Calculated properties

Si2H6 on F-precovered Mo(110) (10.7 F/nm²), A = 1.12 nm² by r²SCAN+rVV10//rev-vdW-DF2 (remark: the same calculation in rev-vdW-DF2 missed its lab check on clean surfaces; the layer rearranges into a higher form than its reference, and a lower one may exist; an adsorbed state may be short-lived; it may split as it lands; the layer has a lower arrangement that the search missed) -> adsorption energy (negative if bound) -0.71 eV
bare W(110) surface, reaction [S]* + Hf(NEtMe)4 → NEtMe* + [S]Hf(NEtMe)3* (Hf(NEtMe)4 = tetrakis(ethylmethylamido)hafnium) at a full inhibitor layer of butanethiol (bound by BuSH → C4H9* + S* + ½ H2; 2.7 per nm²), supercell area of 1.48 nm² by rev-vdW-DF2//r²SCAN+rVV10 (remark: not checked against measurements; an unconfirmed saddle) -> transition-state energy (relative to the separated reactants) 0.76 eV
Ni(acac)2 + H → Ni(acac) + H(acac) (all species adsorbed on Ni(111)), Hacac: acetylacetone (enol), acac: acetylacetonate by optB88-vdW//rev-vdW-DF2 (remark: the same calculation in rev-vdW-DF2 missed its lab check; close to its periodic image, so may depend on the cell's size; the saddle is only one stage's, and another may be higher; DFT didn't follow the whole path) -> activation barrier from the separately adsorbed reactants 1.09 eV
ordered Hf0.5Zr0.5O2 (Pc, #7), W_Hf, chemically ordered alloy, most stable configuration at every charge state by HSE06 hybrid DFT (remark: the supercell may bias an open shell's anisotropy; it may have changed its form; not checked against measurements) -> transition level above the valence band top at +2% biaxial strain in the (001) plane (+2/+1) 3.212 eV
gaseous AlMe(acac), name: (acetylacetonato)(methyl)aluminium by binary-encounter-Bethe (BEB) theory on Hartree-Fock orbitals with an ωB97M-V threshold (remark: not checked against measurements) -> total electron-impact ionization cross section at 8 eV 0.724 Å², total electron-impact ionization cross section at 10 eV 1.31 Å², total electron-impact ionization cross section at 12 eV 2.10 Å², total electron-impact ionization cross section at 15 eV 3.61 Å², total electron-impact ionization cross section at 20 eV 7.34 Å², total electron-impact ionization cross section at 30 eV 13.2 Å²
gas-phase silyl group transfer between SiH3N(CH3)2 and SiH4 producing Si2H6 and HN(CH3)2 by ωB97M-V//ωB97X-D3(BJ) -> Eckart tunneling factor at the highest transition state (100 °C) 1, Eckart tunneling factor at the highest transition state (200 °C) 1, Eckart tunneling factor at the highest transition state (300 °C) 1, Eckart tunneling factor at the highest transition state (400 °C) 1
alpha-quartz SiO2, Pb_Si, charge 0, atom: Si with 4 O at 1.60 to 1.62 Å, 3.3 Å from the defect by r²SCAN ΔSCF (remark: such values missed their lab check; the frozen core may make Si's shifts 10 to 20% too large) -> core-level Si 2p binding-energy shift (relative to the perfect crystal) -0.34 eV, initial-state part of the Si 2p shift (relative to the perfect crystal) -0.18 eV, final-state (screening) part of the Si 2p shift (relative to the perfect crystal) -0.16 eV
isolated Al⁰–Cl⁰ atom pair, pair potential normalized to the Coulomb repulsion of the bare nuclei, lowest electronic state obtained by scalar-relativistic r²SCAN (remark: not checked against measurements) -> screening function (0.125 Å apart) 0.437, screening function (0.15 Å apart) 0.385, screening function (0.2 Å apart) 0.298, screening function (0.25 Å apart) 0.234, screening function (0.3 Å apart) 0.189, screening function (0.35 Å apart) 0.158
dissociation of aqueous [Cu(HSO4)(H2O)3] into [Cu(SO4)(H2O)2]⁻, H⁺ and H2O, ligand, in any protonation state: sulfate by r²SCAN-D4/SMD//B3LYP-D4 with 12 explicit outer waters (remark: the same calculation in ωB97M-V/SMD missed its lab check; the method's mean absolute error on like measurements is 2.6 log units; a species often fell apart among outer waters) -> pKa at 25 °C -1.3
Pt(MeCp)(CH3)2 adsorbed on Pt(111) by r²SCAN+rVV10//rev-vdW-DF2 (remark: the same calculation in rev-vdW-DF2 missed its lab check) -> formation energy (against Pt(s), CH4(g) and H2(g)) 6.41 eV
non-crystalline Ta2O5 with 4.7 surface OH groups per square nanometer, reaction O-H* + MoO2Cl2 → O-MoOCl2(OH)* at a full inhibitor layer of bis(dimethylamino)dimethylsilane (bound by SiMe2(NMe2)2 + H* → SiC4H12N* + C2H7N; 3.1 per nm²), less one molecule per cell,, supercell area 1.27 nm², p_gas = 10 Pa by transition-state theory on HSE06-D3(BJ)//r²SCAN+rVV10 (remark: not checked against measurements; one patch of a glass that a learned potential made; other bonds change too; the slab has a lower form; with estimated vibrations) -> log10 of the rate constant of the reaction from the adsorbed state in s⁻¹ (400 °C) 6.9
rock salt Al0.67Sc0.33N with Gd on 8.33% of the cation sites, stress-free, one quasi-random Al28Sc16Gd4N48 cell by HSE06 on r²SCAN+rVV10 geometries (remark: this method missed its lab check; 4f levels left out) -> theoretical band gap (counting any defect levels) 2.0 eV